crystal & space group & system & method & remark & result \\
\hline
β-Ga2O3 & C2/m & Li on Ga's site next to S on O's site, charge -1, spin 1/2, on the Ga site with 4 O at a mean 1.84 Å and the O site with 3 Ga at a mean 1.91 Å, about Cs symmetry, nucleus: O with 3 Ga at 1.83 to 1.95 Å, 2.96 Å from the atom with the most spin, mean of 2 alike & PBEsol on HSE06 geometries & this charge is never the stable one & isotropic part of the ¹⁷O hyperfine tensor -7.01 MHz; anisotropic ¹⁷O hyperfine coupling constant b (A∥ = a + 2b) -4.88 MHz; nuclear quadrupole coupling constant of ¹⁷O 5.44 MHz; N↑ − N↓ in the atom's Voronoi cell 0.030 electrons \\
monoclinic hafnium oxide & - & titanium-oxygen pair (Ti_{Hf}–O_{i}), charge +1, spin 1/2, about C1 symmetry, nucleus: O with 3 Hf at 2.04 to 2.13 Å and 1 O at 2.33 Å, 2.33 Å from the atom with the most spin & PBEsol on HSE06 geometries & - & isotropic part of the ¹⁷O hyperfine tensor -16.3 MHz; anisotropic ¹⁷O hyperfine coupling constant b (A∥ = a + 2b) -15.9 MHz; nuclear quadrupole coupling constant of ¹⁷O 0.97 MHz; N↑ − N↓ in the atom's Voronoi cell 0.098 electrons \\
B1 magnesium oxide & - & nitrogen-hydrogen pair (N_{O}–H_{i}), charge +1, spin 1/2, about Cs symmetry, nucleus: O with 6 Mg at 2.05 to 2.12 Å, 2.99 Å from the atom with the most spin, mean of 2 alike & DD-PBE0 on HSE06 geometries & - & isotropic part of the ¹⁷O hyperfine tensor -0.36 MHz; anisotropic ¹⁷O hyperfine coupling constant b (A∥ = a + 2b) -1.78 MHz; nuclear quadrupole coupling constant of ¹⁷O -0.26 MHz; N↑ − N↓ in the atom's Voronoi cell 0.008 electrons \\
wurtzite zinc oxide & P6_3mc & palladium-for-zinc substitution (Pd_{Zn}), charge +1, spin 3/2, about C3v symmetry, nucleus: O with 3 Zn at 2.01 to 2.02 Å and 1 Pd at 2.03 Å, 2.03 Å from the atom with the most spin, mean of 3 alike & DD-PBE0 on HSE06 geometries & - & isotropic part of the ¹⁷O hyperfine tensor -21.9 MHz; anisotropic ¹⁷O hyperfine coupling constant b (A∥ = a + 2b) -11.5 MHz; nuclear quadrupole coupling constant of ¹⁷O -3.66 MHz; N↑ − N↓ in the atom's Voronoi cell 0.301 electrons \\
α-Al2O3 & R-3c & Mo on Al's site, charge +2, spin 1/2, about C1 symmetry, nucleus: O with 3 Al at 1.89 to 2.06 Å and 1 Mo at 1.90 Å, 1.9 Å from the atom with the most spin & DD-PBE0 on HSE06 geometries & - & isotropic part of the ¹⁷O hyperfine tensor -2.35 MHz; anisotropic ¹⁷O hyperfine coupling constant b (A∥ = a + 2b) -10.5 MHz; nuclear quadrupole coupling constant of ¹⁷O -2.02 MHz; N↑ − N↓ in the atom's Voronoi cell 0.058 electrons \\
HfZrO4 (HZO) & Pc & yttrium-vacancy pair (Y_{Zr}–V_{O}), polar orthorhombic phase, Hf and Zr in alternate (001) planes, charge 0, spin 1/2, on the O site with 1 Hf and 2 Zr at a mean 2.11 Å, about C1 symmetry, nucleus: O with 2 Hf at 2.08 to 2.16 Å, 1 Zr at 2.13 Å and 1 Y at 3.00 Å, 4.78 Å from the atom with the most spin & PBEsol on HSE06 geometries & - & isotropic part of the ¹⁷O hyperfine tensor -6.58 MHz; anisotropic ¹⁷O hyperfine coupling constant b (A∥ = a + 2b) -3.16 MHz; nuclear quadrupole coupling constant of ¹⁷O 1.09 MHz; N↑ − N↓ in the atom's Voronoi cell 0.042 electrons \\
monoclinic ZrO2 & P21/c & Sc on Zr's site next to Ta on Zr's site, charge -1, spin 1/2, about C1 symmetry, nucleus: O with 3 Zr at 2.15 to 2.27 Å and 1 Ta at 2.16 Å, 2.16 Å from the atom with the most spin & r²SCAN on HSE06 geometries & in a test radical the isotropic part was over 25% off the all-electron value & isotropic part of the ¹⁷O hyperfine tensor -2.60 MHz; anisotropic ¹⁷O hyperfine coupling constant b (A∥ = a + 2b) -3.49 MHz \\
quartz (silica) & P3_221 & germanium-sodium pair (Ge_{Si}–Na_{i}), charge 0, spin 1/2, about C1 symmetry, nucleus: O with 1 Si at 1.60 Å, 1 Ge at 1.84 Å and 1 Na at 2.34 Å, 1.84 Å from the atom with the most spin & r²SCAN on HSE06 geometries & this charge is never the stable one; in a test radical the isotropic part was over 25% off the all-electron value & isotropic part of the ¹⁷O hyperfine tensor -21.5 MHz; anisotropic ¹⁷O hyperfine coupling constant b (A∥ = a + 2b) -4.37 MHz \\
rutile SnO2 & P42/mnm & Au on Sn's site, charge 0, spin 1/2, about C2h symmetry, nucleus: O with 2 Sn at 2.01 to 2.02 Å and 1 Au at 2.20 Å, 2.2 Å from the atom with the most spin, mean of 2 alike & r²SCAN on HSE06 geometries & in a test radical the isotropic part was over 25% off the all-electron value & isotropic part of the ¹⁷O hyperfine tensor -110 MHz; anisotropic ¹⁷O hyperfine coupling constant b (A∥ = a + 2b) -34.3 MHz \\
zircon-type hafnium silicate & - & silicon vacancy (V_{Si}), charge +2, spin 2, about Cs symmetry, nucleus: O with 2 Hf at 2.08 to 2.13 Å and 1 O at 2.20 Å, with the most spin & r²SCAN on HSE06 geometries & a lower, rearranged state exists; the state is in doubt; in a test radical the isotropic part was over 25% off the all-electron value & isotropic part of the ¹⁷O hyperfine tensor -26.3 MHz; anisotropic ¹⁷O hyperfine coupling constant b (A∥ = a + 2b) -31.5 MHz \\
tetragonal SrTiO3 & I4/mcm & Mg on Ti's site next to interstitial H, charge 0, spin 1/2, about C1 symmetry, nucleus: O with 1 Ti at 2.02 Å, 1 Mg at 2.05 Å and 3 Sr at 2.77 to 2.81 Å, with the most spin & PBEsol on HSE06 geometries & this charge is never the stable one; some of the distortion may be the host's own & isotropic part of the ¹⁷O hyperfine tensor -15.9 MHz; anisotropic ¹⁷O hyperfine coupling constant b (A∥ = a + 2b) -65.0 MHz; nuclear quadrupole coupling constant of ¹⁷O -7.30 MHz; N↑ − N↓ in the atom's Voronoi cell 0.448 electrons \\
quartz-type germanium dioxide & - & aluminum-silicon pair (Al_{Ge}–Si_{Ge}), charge +1, spin 1, about C1 symmetry, nucleus: O with 1 Si at 1.60 Å and 1 Ge at 1.76 Å, 4.94 Å from the atom with the most spin & r²SCAN on HSE06 geometries & in a test radical the isotropic part was over 25% off the all-electron value & isotropic part of the ¹⁷O hyperfine tensor -5.29 MHz; anisotropic ¹⁷O hyperfine coupling constant b (A∥ = a + 2b) -6.78 MHz \\